Formula & Functional & Remark & Photon energy at which absorption reaches 1 per μm [eV] \\
\hline
LiNbO3-type zinc metastannate & r2SCAN with independent particles and HSE06's gap, where absorption reaches 1 per μm & 0.58 eV above the gap & 3.72 \\